ordered ReSe0.5Te1.5 (space group P-1, no. 2), sheet, 2L | rVV10 | calculated VBM–CBM gap: 0.74 eV
Al3GaP2As2 (space group P3m1, no. 156) | DFT-HSE06 | calculated VBM–CBM gap: 2.04 eV
BiAlCdTe (space group Cm, no. 8) | HISS | calculated VBM–CBM gap: 0.96 eV
Au2Yb(110) slab (space group I4/mmm, no. 139), 12.9-Å-thick slab | DFT-r2SCAN | calculated VBM–CBM gap: 0.00 eV
Pb4SSe2Te(110) slab (space group P4/mmm, no. 123), 12.3-Å-thick slab | HISS+SOC | calculated VBM–CBM gap: 1.00 eV
ZnHgSSe(110) slab (space group P2221, no. 17), 4.1-Å-thick slab | DFT-HSE06 | calculated VBM–CBM gap: 2.71 eV
ordered Hg0.5Mg0.5Se (space group I-42d, no. 122) | DFT (LDA) | calculated VBM–CBM gap: 0.66 eV
WTa2C3(001) slab (space group I4/mmm, no. 139), 6.6-Å-thick slab | HSE03 | calculated VBM–CBM gap: 0.00 eV
FeIrCo4 (space group Pmmm), (110) surface, 4.1 Å film | DFT-HSE06 (remark: not the ground state) | calculated VBM–CBM gap: 0.00 eV
AcBr2I(001) slab (space group Cmcm, no. 63), 9.5-Å-thick slab | HISS | calculated VBM–CBM gap: 4.68 eV
Cd3MgSTe3(11-20) slab (space group R3m, no. 160), 6.7-Å-thick slab | HISS | calculated VBM–CBM gap: 2.83 eV
Mo2TiZrC4 (space group C2/m, no. 12) | DFT (LDA) | calculated VBM–CBM gap: 0.00 eV